Simulation summary

| Formula | System | Theory | Remark | Activation barrier (from the adsorbed state) [eV] | Transition-state energy (relative to the separated reactants) [eV] | Reverse barrier (from the adsorbed products) [eV] |
|---|---|---|---|---|---|---|
| OH-terminated α-cristobalite SiO₂(101) with 4.9 OH nm⁻² as single silanols | reaction O-Al(NMe2)2* + H2O → O-Al(NMe2)(OH)* + HNMe2 (co-reactant's ligand exchange; following O-H* + Al(NMe2)3 → O-Al(NMe2)2* + HNMe2; the grafted Al is bonded to one O and one OH of the surface), simulation cell of area 1.63 nm² | HSE06-D3(BJ)//r2SCAN+rVV10 with a ωB97M-V cluster correction | r2SCAN+rVV10 missed its lab check on barriers; a barrierless path may exist | 0.05 | -0.68 | 1.12 |